Formula, System, Method, Remark, Result
dangling orbital on arsenic back-bonded to two Ga atoms close to where Al2O3 meets the As-terminated (001) face of GaAs, "0.7 Å into the GaAs from interface 1, the upper As-terminated (001) face of GaAs against Al2O3, total charge 0, reaction: among the atoms of As-H + HF, a step that breaks As-H and F-H and forms As-As and H-H", RPBE, "one path at one site in one model; a more direct path may be much lower; the start was held apart, and is no minimum; a doubtful saddle; no saddle lies above both ends; not checked against measurements", ΔE‡ (forward) 0.00 eV
"unsaturated bond on a Ga atom bonded to three N atoms, close to the interface of SiO2 on the polar faces of GaN", "0.7 Å into the GaN from interface 1, the Ga face, (0001), of GaN against SiO2, total charge 0, reaction: among the atoms of Ga-H + H′2, a step that breaks Ga-O, Ga-H and H-H and forms Ga-H and H-H", r2SCAN meta-GGA, one path at one site in one model; a more direct path may be much lower; not checked against measurements, ΔE‡ (forward) 0.86 eV
"As dangling bond (backed by one Al, one Ga and one In) near the interface of Al2O3 on As-terminated In0.5Ga0.5As(001)", "1.1 Å into the In0.5Ga0.5As from interface 1, the upper As-terminated (001) face of In0.5Ga0.5As against Al2O3, total charge 0, reaction: As-H + H′2 → As-H′ + HH′", HSE06 hybrid DFT, "one path at one site in one model; an end point may not be fully relaxed; more than one step, with one saddle converged; not checked against measurements", "ΔE‡ (forward) 0.85 eV; activation energy for the reverse reaction, Ea,r 0.85 eV"
Ge3≡Ge• dangling bond near the Al2O3/Ge(001) interface, "0.7 Å into the Ge from interface 1, the upper (001) face of Ge against Al2O3, total charge 0, reaction: Ge-H + H2O → Ge-OH + H2", r2SCAN meta-GGA, "one path at one site in one model; an end point may not be fully relaxed; more than one step, with one saddle converged; the path dips below its start; not checked against measurements", ΔE‡ (forward) 1.12 eV
a Ge dangling bond (backed by three Ge) near the interface of SiO2 on Ge(001), "1.1 Å into the Ge from interface 2, total charge 0, reaction: Ge• + HF → Ge-F + H", r2SCAN meta-GGA, one path at one site in one model; a route with other bond changes is lower; not checked against measurements, "ΔE‡ (forward) 2.18 eV; activation energy for the reverse reaction, Ea,r 0.35 eV"